Within HSE06+D3, Tb₂Te₂S [R3̄m, #166] is found to have a D_calc of 7.04 g/cc and an energy relative to competing phases of 188 meV/atom. Within r²SCAN, LiGdSi2N4 [Pc] is found to have a D_calc of 4.99 g/cc, an energy relative to competing phases of 29 meV/atom and an E_coh of 5.67 eV per atom. Mo₆GaSi₁₁ [P2₁/m, #11] was studied in r²SCAN, where its D_calc equals 6.20 g/cc, its energy relative to competing phases equals 23 meV/atom, its E_coh equals 5.30 eV per atom and its D(E_F) equals 0.17 per eV per atom. K3Au3Br8 [C2/c] was studied in r2SCAN+rVV10, where its D_calc equals 5.29 g/cc, its energy relative to competing phases equals 10 meV/atom and its E_coh equals 2.83 eV per atom. Within r²SCAN, C15 ScNi₂ is found to have a D_calc of 6.71 g/cc, an energy relative to competing phases of -65 meV/atom, an E_coh of 4.93 eV per atom and a D(E_F) of 0.63 per eV per atom. Ni₂Se₃ [Pbcn, #60] was studied in r2SCAN+rVV10, where its D_calc equals 7.06 g/cc, its energy relative to competing phases equals 63 meV/atom, its E_coh equals 3.89 eV per atom and its D(E_F) equals 0.49 per eV per atom. Gd₂LuYSi₂O₁₀ [P1̄, #2] was studied in r²SCAN, where its D_calc equals 6.55 g/cc, its energy relative to competing phases equals 5 meV/atom and its E_coh equals 6.99 eV per atom. gamma-GaSe [R3m] was studied in rev-vdW-DF2, where its D_calc equals 4.94 g/cc and its energy relative to competing phases equals -68 meV/atom. Experimentally, GaSe (hexagonal, P63/mmc) has a density of 5.03 g/cm³. Within r²SCAN, Ta₅CN₄ [P6₃/mmc, #194] is found to have a D_calc of 14.92 g/cc, an energy relative to competing phases of 45 meV/atom, an E_coh of 7.83 eV per atom and a D(E_F) of 0.18 per eV per atom. Within r2SCAN+rVV10, GdInGe30Te24Se8 [Cm] is found to have a D_calc of 5.97 g/cc, an energy relative to competing phases of 76 meV/atom, an E_coh of 3.42 eV per atom and a D(E_F) of 0.02 per eV per atom. Pt₈Ag₁₄F [P2/m, #10] was studied in r²SCAN, where its D_calc equals 13.70 g/cc, its energy relative to competing phases equals 35 meV/atom, its E_coh equals 3.89 eV per atom and its D(E_F) equals 0.34 per eV per atom. Within r²SCAN, BaMn₃Co₈Sn₃As₂ [P4/mmm, #123] is found to have a D_calc of 8.13 g/cc, an energy relative to competing phases of 57 meV/atom, an E_coh of 4.09 eV per atom and a D(E_F) of 0.43 per eV per atom. Cu8RuV7O32 [Cmm2] was studied in r2SCAN+U+rVV10, where its D_calc equals 4.79 g/cc and its energy relative to competing phases equals 125 meV/atom. Within r2SCAN+rVV10, Pd₄InAl [Pmc2₁, #26] is found to have a D_calc of 10.27 g/cc, an energy relative to competing phases of 17 meV/atom, an E_coh of 4.71 eV per atom and a D(E_F) of 0.39 per eV per atom. V₅Pt₄₆Au₁₂ [C2/m, #12] was studied in LDA, where its D_calc equals 20.56 g/cc, its energy relative to competing phases equals 35 meV/atom and its D(E_F) equals 0.92 per eV per atom. Within r²SCAN, TiW₂Au [P4/nmm, #129] is found to have a D_calc of 15.67 g/cc, an energy relative to competing phases of 19 meV/atom, an E_coh of 6.24 eV per atom and a D(E_F) of 0.38 per eV per atom. Ni₄Al₅S [I4/mmm, #139] was studied in r²SCAN, where its D_calc equals 4.86 g/cc, its energy relative to competing phases equals 124 meV/atom, its E_coh equals 4.59 eV per atom and its D(E_F) equals 0.31 per eV per atom. Ag₂CdSiTeSe₃ [Cm, #8] was studied in r2SCAN+rVV10, where its D_calc equals 5.64 g/cc, its energy relative to competing phases equals 62 meV/atom and its E_coh equals 3.23 eV per atom. Within r2SCAN+rVV10, Zn2SnSiN4 [Pc] is found to have a D_calc of 5.92 g/cc, an energy relative to competing phases of 11 meV/atom and an E_coh of 4.43 eV per atom. CuAlTa₄Te₄ [P422, #89] was studied in r2SCAN+rVV10, where its D_calc equals 8.42 g/cc, its energy relative to competing phases equals 49 meV/atom, its E_coh equals 5.46 eV per atom and its D(E_F) equals 0.12 per eV per atom. La2Ir5Ga2 [R-3m] was studied in r²SCAN, where its D_calc equals 14.04 g/cc, its energy relative to competing phases equals -1 meV/atom, its E_coh equals 6.23 eV per atom and its D(E_F) equals 0.59 per eV per atom. Within r²SCAN, La₄AcNi₂Pd₂In [Pmmm, #47] is found to have a D_calc of 7.68 g/cc, an energy relative to competing phases of 62 meV/atom, an E_coh of 4.43 eV per atom and a D(E_F) of 0.81 per eV per atom. CsB₂C₄N [Amm2, #38] was studied in r2SCAN+rVV10, where its D_calc equals 3.08 g/cc, its energy relative to competing phases equals -12 meV/atom and its E_coh equals 6.62 eV per atom. Within r2SCAN+U, LiVO₃ [P2₁/c, #14] is found to have a D_calc of 2.98 g/cc and an energy relative to competing phases of -3 meV/atom. In experiments on LiVO3 (monoclinic, C2/c), the density is 3.0005 g/cm³. ZnB₂O₄ [I4̄2d, #122] was studied in r2SCAN+rVV10, where its D_calc equals 3.95 g/cc and its E_coh equals 6.01 eV per atom. Experiment gives ZnB2O4 (phase not stated) a density of 4.2 g/cm³ (single crystal). KPt2 [Fd-3m] was studied in r²SCAN, where its D_calc equals 12.26 g/cc, its E_coh equals 4.34 eV per atom and its D(E_F) equals 0.365 per eV per atom. Within r²SCAN, Mn8Fe6Si4Bi5 [Cmmm] is found to have a D_calc of 8.59 g/cc, an energy relative to competing phases of 231 meV/atom, an E_coh of 3.62 eV per atom and a D(E_F) of 0.51 per eV per atom. Within r2SCAN+rVV10, SrRuSb [P4/nmm, #129] is found to have a D_calc of 6.89 g/cc, an energy relative to competing phases of 216 meV/atom, an E_coh of 4.38 eV per atom and a D(E_F) of 0.67 per eV per atom. LaNi₂Ru₃ [P6/mmm, #191] was studied in r²SCAN, where its D_calc equals 9.69 g/cc, its energy relative to competing phases equals 122 meV/atom, its E_coh equals 5.38 eV per atom and its D(E_F) equals 1.09 per eV per atom. rocksalt CsBr [Fm3̄m, #225] was studied in r2SCAN+rVV10, where its D_calc equals 3.75 g/cc and its E_coh equals 3.15 eV per atom. When CsBr (CsCl structure, Pm-3m) is measured, the density is 4.45 g/cm³ (293 K, X-ray). When CsBr (Pm-3m) is measured, the cohesive energy is 3.05 eV per atom (from formation heats). Within r2SCAN+rVV10, TiGeO4 [Cmmm] is found to have a D_calc of 5.20 g/cc, an energy relative to competing phases of 13 meV/atom and an E_coh of 6.02 eV per atom. Within r²SCAN, YTiSiH [P4/nmm] is found to have a D_calc of 4.36 g/cc, an E_coh of 4.73 eV per atom and a D(E_F) of 0.28 per eV per atom.